Simulation summary

WCu5 [P-62m] was studied in PBEsol, where its room-temperature resistivity equals 23.9 μΩ-cm.
SrScZn2Ga2 [P-3m1] (on the lattice of SrYZn2Ga2) was studied in PBEsol, where its ρph(300 K) in the ab plane equals 22.43 μΩ-cm, its e-ph resistivity at 300 K (I ∥ c) equals 44.79 μΩ-cm, its electron-phonon interaction constant lambda equals 0.342 and its electron MFP at 300 K equals 7.530 nm.
Within PET-OMat-S (machine-learned potential), Mg2HgZnSe4 [P3m1] is found to have a stiffness matrix element C44 of 14.40 GPa, a VRH Poisson's ratio of 0.338, a longitudinal sound speed in the polycrystalline material of 3.750 km s⁻¹, a transverse acoustic velocity vT in polycrystalline form of 1.853 km s⁻¹ and a θD^el of 206.4 K.
Within DD-r²SCANH, SrMgO4 [C2] is found to have a theoretical minimum direct band gap of 7.242 eV.
NaO3 (sodium ozonide) [P21] (-1% [001] uniaxial strain) was studied in r²SCAN+rVV10, where its mean density of states in a window of roughly ±0.2 eV centred on EF equals 1.123 states/eV per atom, its strain energy equals 0.114 meV atom⁻¹ and its applied uniaxial stress (σ > 0 for tension) equals -0.198 GPa.
In4GaP4Bi [Imm2] was studied in HSE12s, where its average volume per atom equals 26.6 Å3/atom.
CaB2SiO6 [R-3] was studied in PBEsol, where its total (electronic + ionic) dielectric constant equals 8.8.
Within PBEsol, PInO3 [Cmc21] is found to have a K0 of 73 GPa.
ZrWS4 [Cm] was studied in optB86b-vdW, where its average volume per atom equals 19.6 Å3/atom.
Within HISS, CaMgRh2N2 [Fmmm] is found to have an average volume per atom of 14.3 Å3/atom.
Within r2SCAN, Zr4C3N [Pm-3m] is found to have a mean density of states in a window of roughly ±0.2 eV centred on EF of 0.188 states/eV per atom.
TaZrC [P3m1] was studied in PBEsol, where its average volume per atom equals 14.9 Å3/atom.